| Formula | Case | Theory | Remark | net per-cycle Ir growth at 400 °C [atoms/nm²] |
|---|---|---|---|---|
| thermal ALD of Ir on Ir(111) from Ir(EtCp)(CO)2, then CH3CH(CH3)OH | doses: 10 Pa for 2 s then 100 Pa for 10 s, with 5 s purges | a mean-field microkinetic model on rev-vdW-DF2 (worse than guessing on published processes) | this model missed its lab check; the precursor already loosens a ligand as it lands; the model has no sink for the precursor's carbon, so any that stays limits growth; no growth of Ir, with solid C favoured; that may be false, as this functional puts deposition too far uphill; a gap in growth may be false, as a full layer can jam in the model | 0.00 |